Computed values

At the HSE06+D3 level, ordered Al0.5In0.5SiO3 [#149] (remark: doubtful: the cell is unstable against strain in DFT) shows a c11 of 271.0 GPa, a c12 of 103.2 GPa, a c13 of -0.21 GPa, a c33 of 12.37 GPa and a c44 of -8.45 GPa.
At the PET-MAD-S 1.6 (machine-learned potential) level, TiSn3S4Te4 [C2] (remark: without LO-TO splitting) shows a highest optical phonon frequency at Γ of 302 1/cm.
According to HSE06, CoFe6Ni [#65] has a calculated E_gap of 0.00 eV.
According to vdW-DF, Pd4Sc3Zn2 [#12] has a mean density of states in a window of roughly ±0.2 eV centred on EF of 0.565 states/eV per atom.